compound & space group & case & functional & remark & result \\
\hline
MgB2C2 & Pnnm & neutral C-on-B antisite, 60-atom cell & HSE06 hybrid DFT & doubtful & net spin magnetic moment per cell 1 Bohr magnetons \\
barium bismuth tantalum oxide (Ba$_2$BiTaO$_6$) & C2/m & Cr$_{\mathrm{Bi}}$, 1 in 4 & optPBE-vdW & - & net spin magnetic moment per cell 2.999 Bohr magnetons; largest local magnetic moment (spin contribution) 2.732 Bohr magnetons \\
CsLaTe2 & R-3m & neutral La vacancy, 28-atom cell & AM05 & - & net spin magnetic moment per cell 2.998 Bohr magnetons; largest local magnetic moment (spin contribution) 0.205 Bohr magnetons \\
Ba$_2$LaO$_6$Ru & R$\bar{3}$, No. 148 & Se substitutional on O, substitution level 1/18 & r2SCAN meta-GGA & not the ground state & net spin magnetic moment per cell 9 Bohr magnetons; largest local magnetic moment (spin contribution) 1.802 Bohr magnetons \\
Hg$_3$AsS$_4$Br & P6$_3$mc & Cu$_{\mathrm{Hg}}$, 1 in 12 & r2SCAN meta-GGA & - & net spin magnetic moment per cell 1 Bohr magnetons; largest local magnetic moment (spin contribution) 0.392 Bohr magnetons \\
Rb$_2$PoBr$_6$ & Fm$\bar{3}$m & Sb$_{\mathrm{Po}}$, 1 in 4 & vdW-DF2 & - & net spin magnetic moment per cell 0.997 Bohr magnetons; largest local magnetic moment (spin contribution) 0.157 Bohr magnetons \\
Mg2ScSbO6 & R3 & neutral Mg vacancy (site 2 of 2), 40-atom cell & DFT (PBEsol) & - & net spin magnetic moment per cell 2 Bohr magnetons; largest local magnetic moment (spin contribution) 0.240 Bohr magnetons \\
ordered FrCl$_{0.25}$Br$_{0.75}$ & Pm$\bar{3}$m & Se$_{\mathrm{Br}}$, 1 in 12 & r2SCAN+D3(BJ)-ATM & - & net spin magnetic moment per cell 1 Bohr magnetons; largest local magnetic moment (spin contribution) 0.857 Bohr magnetons \\
MnCu$_2$GeSe$_4$ & I$\bar{4}$2m & neutral Se$_{\mathrm{Ge}}$, 32-atom cell & HSE06 hybrid DFT & - & net spin magnetic moment per cell 20 Bohr magnetons; largest local magnetic moment (spin contribution) 4.496 Bohr magnetons \\
scandium manganese oxide (ScMnO$_3$) & P2$_1$/c & N$_{\mathrm{O}}$ (site 1 of 3), 1 in 24 & r2SCAN+rVV10 & not the ground state & net spin magnetic moment per cell 31 Bohr magnetons; largest local magnetic moment (spin contribution) 3.445 Bohr magnetons \\
ordered In$_{0.625}$Ga$_{0.375}$P$_{0.75}$As$_{0.25}$ & Pm & neutral V$_{\mathrm{P}}$ (site 5 of 6), 32-atom cell & DFT-LDA & doubtful & net spin magnetic moment per cell 0.368 Bohr magnetons; largest local magnetic moment (spin contribution) 0.041 Bohr magnetons \\
ordered Mg$_{0.5}$Zn$_{0.5}$O & P$\bar{4}$2$_1$m & neutral V$_{\mathrm{Zn}}$ (site 1 of 2), 32-atom cell & r2SCAN+D3(BJ) & - & net spin magnetic moment per cell 0.000 Bohr magnetons; largest local magnetic moment (spin contribution) 0.457 Bohr magnetons \\
ordered Sc$_{0.625}$In$_{0.25}$Ga$_{0.125}$N & Cm & neutral V$_{\mathrm{In}}$ (site 2 of 2), 32-atom cell & r2SCAN+D3(BJ) & doubtful: the moment doesn't fit the electron count, so bands are partly filled on this k-mesh & net spin magnetic moment per cell 2.312 Bohr magnetons; largest local magnetic moment (spin contribution) 0.327 Bohr magnetons \\
orthorhombic perovskite SnCdO$_3$ & - & Au$_{\mathrm{Cd}}$, 1 in 8 & r2SCAN meta-GGA & - & net spin magnetic moment per cell 1 Bohr magnetons; largest local magnetic moment (spin contribution) 0.500 Bohr magnetons \\
Cs2MgFeC6N6 & Fm-3m & Ga substituting for C, 1 in 12 & r2SCAN+rVV10 & - & net spin magnetic moment per cell 1 Bohr magnetons; largest local magnetic moment (spin contribution) 0.600 Bohr magnetons \\
Ti$_3$SiO$_8$ & Pm & neutral V$_{\mathrm{Ti}}$ (site 1 of 3), 24-atom cell & DFT (PBEsol) & - & net spin magnetic moment per cell 2 Bohr magnetons; largest local magnetic moment (spin contribution) 0.837 Bohr magnetons \\
K2NiF4-type SnBa$_2$O$_4$ & - & Ge$_{\mathrm{O}}$ (next to 1 Sn), 1 in 20 & r2SCAN meta-GGA & - & net spin magnetic moment per cell 2 Bohr magnetons; largest local magnetic moment (spin contribution) 0.721 Bohr magnetons \\
low-pressure Mg$_3$BN$_3$ & - & W$_{\mathrm{Mg}}$ (3-fold site), 1 in 24 & BEEF-vdW & doubtful: the moment doesn't fit the electron count, so bands are partly filled on this k-mesh & net spin magnetic moment per cell 1 Bohr magnetons; largest local magnetic moment (spin contribution) 0.702 Bohr magnetons \\
Al$_2$GaAsSb$_2$ & P3m1 & Sn$_{\mathrm{Al}}$ (site 1 of 4), 1 in 16 & r2SCAN meta-GGA & doubtful: the moment doesn't fit the electron count, so bands are partly filled on this k-mesh & net spin magnetic moment per cell 0.556 Bohr magnetons; largest local magnetic moment (spin contribution) 0.088 Bohr magnetons \\
strontium tin oxide (SrSnO$_3$) & C222$_1$ & neutral V$_{\mathrm{Sr}}$ (5-fold site), 40-atom cell & DFT (PBEsol) & - & net spin magnetic moment per cell 2 Bohr magnetons; largest local magnetic moment (spin contribution) 0.469 Bohr magnetons \\
scandium nickel bromide (Sc$_7$NiBr$_{12}$) & R$\bar{3}$ & neutral V$_{\mathrm{Br}}$ (site 1 of 2), 40-atom cell & EV93 & - & net spin magnetic moment per cell 0.996 Bohr magnetons; largest local magnetic moment (spin contribution) 0.556 Bohr magnetons \\
ordered MoSSe$_{0.5}$Te$_{0.5}$ & P$\bar{6}$m2 & neutral V$_{\mathrm{Se}}$, 36-atom cell & rVV10 & - & net spin magnetic moment per cell 0.091 Bohr magnetons; largest local magnetic moment (spin contribution) 0.024 Bohr magnetons \\
CoCu$_2$GeS$_4$ & I$\bar{4}$2m & Zn$_{\mathrm{Cu}}$, 1 in 8 & DFT-LDA & not the ground state & net spin magnetic moment per cell 11 Bohr magnetons; largest local magnetic moment (spin contribution) 2.068 Bohr magnetons \\
ordered In$_{0.5}$Ga$_{0.5}$S$_{0.5}$Te$_{0.5}$ & Pm & neutral V$_{\mathrm{In}}$ (next to 1 In and 3 Te), 32-atom cell & HSE06 hybrid DFT & doubtful & net spin magnetic moment per cell 1 Bohr magnetons \\
strontium tin oxide (Sr$_3$Sn$_2$O$_7$) & Cmcm & Mn$_{\mathrm{Sn}}$, 1 in 8 & r2SCAN+rVV10 & - & net spin magnetic moment per cell 3 Bohr magnetons; largest local magnetic moment (spin contribution) 2.649 Bohr magnetons \\
K2CdGeO4 & I-4 & In substituting for Ge, 1 in 4 & r2SCAN+rVV10 & - & net spin magnetic moment per cell 1 Bohr magnetons; largest local magnetic moment (spin contribution) 0.172 Bohr magnetons \\
rubidium tin chloride (RbSnCl$_3$) & R$\bar{3}$ & Tl$_{\mathrm{Sn}}$, 25% Tl & r2SCAN meta-GGA & - & net spin magnetic moment per cell 1 Bohr magnetons; largest local magnetic moment (spin contribution) 0.299 Bohr magnetons \\
tetragonal NbLaO$_4$ & - & Hf$_{\mathrm{Nb}}$, 25% Hf & DFT (PBEsol) & - & net spin magnetic moment per cell 1 Bohr magnetons; largest local magnetic moment (spin contribution) 0.121 Bohr magnetons \\
MnGa2S3Te & P1 & neutral Ga vacancy (site 1 of 2), 35-atom cell & r2SCAN meta-GGA & - & net spin magnetic moment per cell 24 Bohr magnetons; largest local magnetic moment (spin contribution) 4.382 Bohr magnetons \\
2H-tin disulfide & P$\bar{3}$m1, No. 164 & Re substitutional on Sn, substitution level 1/9 & r2SCAN+rVV10 & - & net spin magnetic moment per cell 3 Bohr magnetons \\
intermetallic Mn$_2$CoAl & F$\bar{4}$3m & Sb$_{\mathrm{Al}}$, 25% Sb & MS-B86bl & - & net spin magnetic moment per cell 34 Bohr magnetons; largest local magnetic moment (spin contribution) 3.657 Bohr magnetons \\
actinium cadmium bismuth oxide (AcCd$_2$BiO$_6$) & R3 & Cl$_{\mathrm{O}}$ (site 1 of 2), 1 in 18 & r2SCAN meta-GGA & doubtful: the moment doesn't fit the electron count, so bands are partly filled on this k-mesh & net spin magnetic moment per cell 0.875 Bohr magnetons; largest local magnetic moment (spin contribution) 0.192 Bohr magnetons \\